compound & space group & system & functional & remark & highest Γ-point phonon frequency [1/cm] \\
\hline
tetragonal HfCoGe2 & No. 129 & +4.5% biaxial strain in (110), no Poisson relaxation & hybrid DFT (HSE06) & without LO-TO splitting & 301 \\
rhombohedral Ca2Co3Au & No. 166 & +1% biaxial strain parallel to (10-10) & DFT (r2SCAN) & without LO-TO splitting & 235 \\
trigonal In4P2AsSb & No. 156 & - & DFT-PBEsol & without LO-TO splitting & 310 \\
orthorhombic HfPt & No. 51 & - & DFT (r2SCAN) & without LO-TO splitting & 145 \\
cubic Rb2LiYF6 & No. 225 & - & DFT-PBEsol & without LO-TO splitting & 482 \\
alpha-TiPd & - & sheared by +1.12% between the [001] and [100] axes & DFT-PBEsol & without LO-TO splitting & 248 \\
GaAl4PSb4 & R3m & - & MACE-MPA-0 (machine-learned potential) & without LO-TO splitting & 384 \\
VCr2 & Fd-3m & - & hybrid DFT (HSE06) & without LO-TO splitting & 474 \\
monoclinic InAl2SbAs2 & No. 8 & - & DFT (r2SCAN) & without LO-TO splitting & 351 \\
rhombohedral YPdZn4 & No. 160 & - & DFT-PBEsol & without LO-TO splitting & 278 \\
trigonal Hg2Zn4Se3Te3 & No. 156 & - & Stillinger-Weber (force field) & without LO-TO splitting & 310 \\
monoclinic In2Ga5N4As3 & No. 8 & - & MACE-MPA-0 (machine-learned potential) & without LO-TO splitting & 451 \\
orthorhombic molybdenum monoboride & - & +1.6% biaxial strain in (001), no Poisson relaxation & DFT (r2SCAN) & without LO-TO splitting & 685 \\
ScInGaN3 & P3m1 & at 6 GPa & DFT (r2SCAN) & without LO-TO splitting & 659 \\
Os3Al & Fm-3m & - & hybrid DFT (HSE06) & without LO-TO splitting & 310 \\
orthorhombic Rb2Li2MgZnSe4 & No. 21 & - & DFT-PBEsol & without LO-TO splitting & 420 \\